Simulation summary

[DFT (r2SCAN)] monoclinic Cd2HgO2Cl2 (space group #12): electron mass (at 6° from a) = 0.24 m_e, electron mass (along b) = 0.42 m_e, electron mass (at 6° from the normal to the ab plane) = 0.44 m_e
[DFT (r2SCAN)] monoclinic AlAu6Zr (space group #12): formation energy = -0.4 eV/atom
[DFT (r2SCAN)] monoclinic Ni2Zr3Hf2 (space group #12): resistivity times mean free path along worst axis = 21.2 ×10⁻¹⁶ Ω m²
[DFT (r2SCAN)] La4CuGa (space group P21/m): computed band gap = 0.0 eV